First-principles data

amorphous In-Ga oxide (In:Ga = 2:1), Ga atom (neighbours O at 1.86, 1.86 and 1.88 Å; H at 1.56 Å; nearest metal Ga at 3.04 Å; 1.56 Å from the defect) at an O vacancy with one H 2.8 Å away (charge -1; as H on metal; the missing O was bonded to 2 In and 2 Ga; the metals nearest to the vacant site are In at 1.8 Å, Ga at 1.9 Å, In at 2.2 Å, Ga at 2.5 Å and Ga at 3.6 Å) | LAK on r2SCAN geometries (remark: such values missed their lab check; a learned potential made the glass; metals trap two of the electrons, and in HSE06 such forms are almost never as stable as charge +1; includes a lasting rearrangement of the glass) | ⁷¹Ga C_Q -10.5 MHz | asymmetry η_Q of the quadrupole coupling tensor 0.79
non-crystalline In–Ga–Zn oxide with [In]:[Ga]:[Zn] = 1:4:1, Ga atom (bonded to 5 O; 3.91 Å from the defect) at an O vacancy (charge 0; the missing O was bonded to 3 Ga; nearest metals Ga at 1.5 Å, Ga at 1.6 Å, Ga at 2.6 Å, Ga at 3.5 Å and Zn at 3.5 Å) | r2SCAN (remark: such values missed their lab check; a learned potential made the glass) | ⁷¹Ga C_Q 21.4 MHz | asymmetry η_Q of the quadrupole coupling tensor 0.35